Computed values

Q: What does LAK on r2SCAN geometries give for an H atom (neighbours Ga at 1.68 Å (which has 4 O), In at 2.05 Å (5 O); nearest O at 2.49 and 2.50 Å) at an O vacancy holding two H (charge +1; as two H on metals; the missing O was bonded to 2 In, 1 Ga and 1 Zn; nearest metals Ga at 2.1 Å, In at 2.2 Å, Zn at 2.3 Å, In at 2.5 Å and Zn at 3.2 Å) in a-InGaZnO4 (remark: a learned potential made the glass; the structure isn't a minimum in HSE06; this form is never the stable one in HSE06)?
A: The net s spin on the atom (in its PAW sphere) is 0.001 electrons.